Computed values

1. clean p(2×2)-reconstructed Ge(100) surface with asymmetric dimers, band of the C-H stretch of CH3 bonded to N (the 3rd highest in wavenumber of 3 such; one mode per cell) at the reacting site after the step Hf(NMe2)4 → Hf(NMe2)3* + NMe2*, in-plane cell area of 1.3 nm²: rev-vdW-DF2 (remark: the product may have lower forms) ν̃_harm 2773 cm-1
2. SiO₂(101) (α-cristobalite, 4.9 single silanols/nm²), band of the skeletal bend at Al bonded to C and three O (mixed with the rock of CH3 bonded to C; one mode per cell) at the reacting site after the step O-SiMe3* + [AlMe2(OiPr)]2 → O-Al2Me3(OiPr)2* + SiMe4 (earlier: SiMe3(NMe2) binds at O-H and loses NMe2 as HNMe2), in-plane cell area of 1.6 nm²: r²SCAN+rVV10 (remark: such values missed their lab check in r2SCAN+rVV10; the product may have lower forms; less sure, as it couples to atoms that were held) ν̃_harm 340 cm-1, harmonic frequency ω of the deuterated analog (D for H) 293 cm-1
3. β-Si₃N₄(0001) with 6.0 NH₂/nm² and 6.0 NH/nm², band of the N-H stretch of hydrogen-bonded NH bonded to two Si (one mode per cell) at the reacting site after the step N-H* + SiPh(OMe)3 → N-SiPh(OMe)2* + MeOH, in-plane cell area of 1.5 nm²: DFT (PBEsol) (remark: such values missed their lab check in r2SCAN+rVV10; the product may have lower forms) ν̃_harm 3036 cm-1
4. 4H-SiC (P63mc), Be on Si's site next to interstitial O, 4H polytype, charge -1, Cs symmetry, local vibrational mode: the highest of 4, mainly a stretch of C-O: PBEsol at r²SCAN's lattice ν_harm 1268 cm-1
5. clean Mo(110) surface, band of the torsion of CH3 bonded to three Mo (one mode per cell) at the reacting site after the step InMe3 → InMe2* + Me*, in-plane cell area of 1.1 nm²: DFT (PBEsol) (remark: such values missed their lab check in r2SCAN+rVV10; the product may have lower forms) ν̃_harm 492 cm-1
6. otherwise H-covered Si(110), band of the Si-H stretch of SiH bonded to Ge and two Si (one mode per cell) beside the reacting site before the step PH3(g) → PH2* + H* (at two bonded surface atoms (bare Ge and bare Ge)), 1.3 nm² cell: DFT (PBEsol) ν̃_harm 2061 cm-1
7. ZrSiO₄ (I4₁/amd), Zr vacancy paired with H at an interstitial site, charge -3, C1 symmetry, local vibrational mode: the only one, mainly a stretch of O-H: r2SCAN meta-GGA ν_harm 3573 cm-1, harmonic LVM frequency ω after D-for-H substitution at the defect 2605 cm-1, harmonic frequency ω with an O atom 0.97 Å away from the defect's H labeled as ¹⁸O instead of ¹⁶O 3561 cm-1
8. clean Ir(111) surface, band of the Ir-C stretch of CH2 bonded to C and Ir (mixed with the skeletal bend at CH2 bonded to two C; one mode per cell) at the reacting site after the step Ru(EtCp)2 → C14H17Ru* + H* (Ru(EtCp)2 dissociates at a C-H bond of an ethyl's CH3), in-plane cell area of 1.0 nm²: rev-vdW-DF2 (remark: such values missed their lab check in r2SCAN+rVV10; the product may have lower forms) ν̃_harm 461 cm-1
9. amorphous InGaZnO₄ with a surface OH density of 6.9 nm⁻², band of the Ga-O stretch of O bonded to Ga and Si (mixed with the antisymmetric Si-Cl stretch of Cl bonded to Si; one mode per cell) at the reacting site before the step O-H* + O-Si(SiCl3)Cl2* → (O)2Si(SiCl3)Cl* + HCl (earlier: Si2Cl6 binds at O-H and loses Cl as HCl; SiCl3 = trichlorosilyl), in-plane cell area of 1.2 nm²: rev-vdW-DF2 (remark: such values missed their lab check in r2SCAN+rVV10; one small patch, and a learned potential made the glass) ν̃_harm 559 cm-1
10. bare GaN(10-10), band of the antisymmetric deformation of CH3 bonded to Si (6 modes per cell) at the reacting site after the step SiMe3(NMe2) → SiMe3* + NMe2*, 1.0 nm² cell: rev-vdW-DF2 (remark: the product may have lower forms) intensity-weighted centroid of the harmonic frequencies 1409 cm-1
11. monoclinic ZrO2 (P21/c), interstitial O next to interstitial O, charge +1, at a 3-fold site of O, C1 symmetry, local vibrational mode: the 2nd highest of 2, mainly a stretch of O-O: RPBE at r²SCAN's lattice (remark: its lab check passed, but had no case like this) ν_harm 891 cm-1
12. zinc-blende ZnSe, substitutional N impurity at the Se site paired with a Se vacancy, charge +1, Cs symmetry, local vibrational mode: the 3rd highest of 4, mainly a stretch of Zn-N: r2SCAN meta-GGA (remark: the structure may be metastable in r2SCAN) ν_harm 504 cm-1, harmonic mode frequency ω (64-site supercell, Brillouin zone sampled at one point) 506 cm-1, harmonic wavenumber after ¹⁴N → ¹⁵N isotopic substitution at the defect N atom 489 cm-1
13. zinc-blende CdTe (F4̄3m), substitutional Cl impurity at the Te site paired with a substitutional P impurity at the Te site, charge 0, Cs symmetry, local vibrational mode: the 2nd highest of 4: HSE06 at r²SCAN's lattice harmonic mode frequency ω (64-site supercell, Brillouin zone sampled at one point) 310 cm-1
14. hydroxylated h-La₂O₃(0001) slab carrying 10.0 OH groups per nm², band of the bend of OH bonded to Hf and two La (the highest in wavenumber of 3 such; one mode per cell) at the reacting site after the step O-H* + HfCl4 → O-HfCl3* + HCl, in-plane cell area of 1.2 nm²: r²SCAN+rVV10 (remark: such values missed their lab check in r2SCAN+rVV10; one of several forms of this termination; the product may have lower forms) ν̃_harm 845 cm-1, harmonic frequency ω of the deuterated analog (D for H) 614 cm-1
15. Al₂O₃(0001) (α phase, bare surface), band of the Al-O stretch of O bonded to three Al and Hf (mixed with the motion of the slab's own bonds; antisymmetric Al-O stretch of O bonded to two Al and Hf; one mode per cell) at the reacting site before the step HfCl3* → HfCl2* + Cl* (earlier: HfCl4 dissociates at its bond to Cl), in-plane cell area of 1.4 nm²: DFT (PBEsol) (remark: such values missed their lab check in r2SCAN+rVV10; other bonds also changed, which the equation doesn't show; less sure, as it couples to atoms that were held) ν̃_harm 678 cm-1
16. B1 MgO, substitutional Sc impurity at the Mg site paired with H at an interstitial site, charge 0, C3v symmetry, local vibrational mode: the 2nd highest of 2, 2-fold degenerate: PBEsol at r²SCAN's lattice ν_harm 1564 cm-1
17. Ru(0001) with hcp-site O at one-quarter-monolayer coverage in a (2×2) arrangement, band of the Al-C stretch of CH3 bonded to Al (mixed with the rock of CH3 bonded to Al; one mode per cell) at the reacting site after the step AlMe3 → AlMe2* + Me*, in-plane cell area of 1.0 nm²: DFT (PBEsol) (remark: such values missed their lab check in r2SCAN+rVV10; the product may have lower forms) ν̃_harm 655 cm-1
18. c-In₂O₃, substitutional Ti impurity at the In site paired with the O self-interstitial, charge -1, C1 symmetry, local vibrational mode: the highest of 4: RPBE at r²SCAN's lattice (remark: its lab check passed, but had no case like this) ν_harm 787 cm-1
19. amorphous HfO₂ with a surface OH density of 6.7 nm⁻², band of the antisymmetric Hf-O stretch of O bonded to two Hf (one mode per cell) at the reacting site after the step O-HfCl3* + H2O → O-HfCl2(OH)* + HCl (earlier: HfCl4 binds at O-H and loses Cl as HCl), in-plane cell area of 1.2 nm²: rev-vdW-DF2 (remark: such values missed their lab check in r2SCAN+rVV10; one small patch, and a learned potential made the glass; the product may have lower forms) ν̃_harm 778 cm-1
20. zinc-blende SiGe (F4̄3m), substitutional P impurity at the Ge site paired with F at an interstitial site, an ordered alloy, charge 0, C3v symmetry, local vibrational mode: the 3rd highest of 5, mostly of atoms other than the defect's F and P, 2-fold degenerate: PBEsol at r²SCAN's lattice harmonic mode frequency ω (64-site supercell, Brillouin zone sampled at one point) 413 cm-1
21. W(110), with half a layer of O in threefold hollows (2×1), band of the Hf-Cl stretch of Cl bonded to Hf (one mode per cell) at the reacting site after the step HfCl4 → HfCl3* + Cl*, 1.1 nm² cell: DFT (PBEsol) (remark: such values missed their lab check in r2SCAN+rVV10; the product may have lower forms) ν̃_harm 374 cm-1
22. cubic InP (F4̄3m), substitutional Be impurity at the In site paired with a substitutional Mg impurity at the In site, charge 0, Cs symmetry, local vibrational mode: the 11th highest of 11 found about its light atoms, in a phonon gap: r2SCAN meta-GGA (remark: its lab check passed, but had no case like this; the defect has a further local mode, which wasn't calculated; further local modes may be missing) ν_harm 198 cm-1, harmonic frequency with ²⁶Mg replacing ²⁴Mg at the defect's Mg site 197 cm-1